| compound | symmetry | functional | L* (CIELAB colour) | a* coordinate in CIELAB color space | color parameter b* | C* (CIELAB color) |
|---|---|---|---|---|---|---|
| tetragonal ScMgZrCu | #99 | r²SCAN | 81 | 3 | -1 | 4 |
| orthorhombic CaNi2In | #51 | r²SCAN | 80 | 0.00 | 7 | 7 |
| tetragonal MgZr2Ni9 | #123 | r²SCAN | 83 | 3 | 2 | 3 |
| tetragonal SrZnIn6 | #123 | r²SCAN | 85 | 3 | -2 | 4 |
| MnPd6Cu | Fm-3m | r²SCAN | 83 | 0.00 | 0.00 | 0.00 |
| Ti5Ir4Zn | P4/mmm | r²SCAN | 74 | 1 | -1 | 2 |
| tetragonal MgCo4B4 | #137 | r²SCAN | 80 | 0.00 | 0.00 | 0.00 |
| LiHfAl6 | P4/mmm | r²SCAN | 84 | -2 | -4 | 5 |